DFT results

compound & space group & case & method & result & lab value \\
\hline
Pt2CuZn & Pmm2 & - & PBEsol & νH 0.381; polycrystalline longitudinal elastic wave velocity vl 4.235 km/s; polycrystalline shear wave velocity 1.856 km/s; elastic Debye temperature θD 260.4 K & - \\
NiAs-type BaO & P63/mmc & -1% biaxial strain in the (11-20) plane & HSE06 & unit-cell parameter a 3.762 Å; cell parameter along the c axis 6.529 Å; ρ_calc 6.304 g/cm³; average distance from each atom to its closest neighbor 2.707 Å; shortest O nearest-neighbour distance 2.707 Å; longest O–neighbour distance in the first coordination sphere 2.734 Å & unstrained BaO (cubic, Fm-3m): density = 5.992 g/cm³ (single crystal, 298 K) \\
Co2GeLa2Si & No. 99 & - & PBEsol+SOC & average DOS within approximately ±0.2 eV of the Fermi level 0.586 states/eV per atom; maximum atom-resolved spin moment 0.492 μB; largest magnitude of the atomic orbital moment μL 0.022 μB & - \\
BInSb2 & No. 115 & +1.6% uniaxial strain along [001] & WC & average DOS within approximately ±0.2 eV of the Fermi level 0.157 states/eV per atom; Fermi-surface average of vF 4.650 10⁵ m/s & - \\